Calculated properties

Compound & Symmetry & Functional & Result \\
\hline
Cr1 F3 & R-3, No. 148 & r2SCAN+U+rVV10 & nearest neighbours (Cr–F) 1.92 Å \\
Na1 O8 P2 Pu1 & C2/m, No. 12 & r2SCAN & nearest neighbours (P–O) 1.47 Å; nearest neighbours (Pu–O) 2.11 Å; nearest neighbours (Na–O) 2.27 Å \\